Computed values

hybrid DFT (HSE06) run on 2H-aluminium nitride, Ge dopant on an Al site adjacent to an O dopant on a N site, charge -1, spin 1/2, about C1 symmetry, nucleus: N with 4 Al at 1.88 to 1.90 Å, 3.47 Å from the atom with the most spin (remark: this charge is never the stable one) finished: ¹⁴N principal hyperfine coupling constant (smallest in magnitude) = 16.2 MHz, ¹⁴N HFC principal value A_ii (second largest in magnitude) = 16.3 MHz, principal ¹⁴N hyperfine coupling constant of largest magnitude = 20.6 MHz, part of the ¹⁴N hyperfine constant a_iso due to core-electron spin polarization = -1.05 MHz